Calculated properties

- gas-phase dissociative ionization e⁻ + BH2(NHtBu) → BH2⁺ + NHtBu + 2 e⁻: PBE0-D3(BJ)//ωB97X-D3(BJ) (remark: not checked against measurements) reaction threshold energy from thermochemistry at 0 K 14.15 eV